{"compound": "Mo(321) slab with an Al(CH3) adsorbate layer", "system": "1.11 nm² cell", "method": "rev-vdW-DF2", "remark": "not checked against measurements; a forced packing, past saturation", "mean reaction energy per adsorbate for forming the adlayer from Al(s), CH4(g) and H2(g), at 13.5 nm⁻² [eV]": -0.08}